With r2SCAN molecular dynamics, we obtain for the recoil ejection of F from the surface of clean Ge(100)-p(2×2) buckled-dimer surface after addition of 7.8 F atoms per nm² (PKA: outermost F with 1 F–Ge bond to the surface, E_PKA = 5.425 eV, direction: outward normal, cell: 1.28 nm², temperature: 0 K, one trajectory) an outward normal displacement of F at t = 7.7 fs of 0.53 Å, an outward normal displacement of F at t = 17.56 fs of 1.06 Å, an outward normal displacement of F at t = 31.03 fs of 1.58 Å, an outward normal displacement of F at t = 45.42 fs of 2.02 Å and an outward normal displacement of F at t = 64.99 fs of 2.52 Å.
Calculations on the recoil ejection of F from the surface of monoclinic HfO₂(1̄11), initially bare, with 1.5 HF per nm² added (PKA: F with 1 F–Hf bond to the surface, depth from topmost atom: 0.07 Å, E_PKA = 8.014 eV, direction: outward normal, cell: 1.31 nm², temperature: 0 K, one trajectory) with r2SCAN molecular dynamics yield an outward normal displacement of F at t = 6.14 fs of 0.54 Å, an outward normal displacement of F at t = 12.94 fs of 1.07 Å, an outward normal displacement of F at t = 19.26 fs of 1.52 Å, an outward normal displacement of F at t = 27.61 fs of 2.05 Å, an outward normal displacement of F at t = 36.56 fs of 2.58 Å and an outward normal displacement of F at t = 45.56 fs of 3.07 Å.
With r2SCAN molecular dynamics, we obtain for the recoil ejection of F from the surface of initially bare α-Al2O3(0001), then modified (O replaced by 2 F: 0.7 per nm²) (kick along the outward normal to the F atom, which has 3 F-Al bonds to the surface and lies 2.33 Å below the highest atom, 1.37 nm² cell at 0 K, one trajectory after a recoil of 14.97 eV) an outward normal displacement of F at t = 43.19 fs of 3.55 Å and an outward normal displacement of F at t = 52.34 fs of 4.03 Å.